DFT results

compound  space group  system  method  result
cubic Ti2TcCo  No. 225  (331) slab  r²SCAN  electron work function 4.2 eV
Cu8ZnBe15Ga8Te32  P-4  -  HSEsol  net magnetization 0.0 Bohr magnetons per atom
ilmenite-type zinc metatitanate  No. 148  (10-14) slab, against: GaAs  band alignment (HSE06, as a correction to r2SCAN)  HSE06 CBO vs. GaAs 0.37 eV; HSE06 hole injection barrier from GaAs 3.06 eV; lowest carrier injection barrier from GaAs calculated with the HSE06 hybrid functional 0.37 eV
hexagonal ErIrSn  No. 189  -  r²SCAN  average volume per atom 21 Å³ per atom